hexagonal gadolinium oxide (space group P-3m1, no. 164) | LDA+U | largest on-site spin moment 6.858 μ_B
CrCsP2Te7 (space group C2, no. 5), +2% uniaxial strain along [100], other dimensions held | DFT (PBE) | largest on-site spin moment 2.860 μ_B | E_strain 1.600 meV/atom | uniaxial normal stress (compression negative) 0.662 GPa
NiNa5O4 (space group Pmn2_1, no. 31) | r2SCAN meta-GGA | largest on-site spin moment 1.870 μ_B
Cr4CoFeO8 (space group Imm2, no. 44) | r2SCAN meta-GGA | largest on-site spin moment 3.600 μ_B